Formula	Case	Method	E<sub>b</sub> for (F<sub>O</sub>-Sr<sub>Hf</sub>)<sup>1-</sup> formed from F<sub>O</sub><sup>1+</sup> + Sr<sub>Hf</sub><sup>2-</sup> (positive means attraction) [eV]
m-HfO<sub>2</sub>	F–Sr defect pair (F<sub>O</sub>–Sr<sub>Hf</sub>)	PBE0	1.01